DFT results

Within PET-OMat-S (machine-learned potential), Au8SnSi (P-42m, #111) (remark: doubtful: the cell and its end members may not have kept one structure) is found to have an enthalpy of mixing ΔH_mix from the I-42m end members Au4Si and Au4Sn of 9.152 meV atom⁻¹.